DFT results

Crystal	Space group	Case	Method	Result
tetragonal scandium nickel carbide (ScNiC₂)	P4/nmm	(001) face, ScC-terminated, with C beneath	r²SCAN	outward relaxation of surface Sc atoms relative to the slab center -0.11 Å; outward relaxation of surface C atoms relative to the slab center 0.04 Å
SnP4O12	Pbcn	(001) surface, ending in O (out of 3 O) over O, O, half a plane of P, P, O, 2 O (out of 3 O) and Sn	r²SCAN	outward relaxation of surface O atoms relative to the slab center 0.07 Å
cubic lanthanum rhodium boride (La₂Rh₆B)	Fm3̄m	(100) face, terminated by a half layer of La₂Rh₂, with Rh₄B beneath	r²SCAN	outward relaxation of surface Rh atoms relative to the slab center -0.52 Å; outward relaxation of surface La atoms relative to the slab center -0.24 Å
monoclinic uranium tungsten silicide (U₂W₃Si₄)	P2₁/c	(010) face, UW-terminated, with Si beneath	r²SCAN	outward relaxation of surface W atoms relative to the slab center -0.36 Å; outward relaxation of surface U atoms relative to the slab center 0.16 Å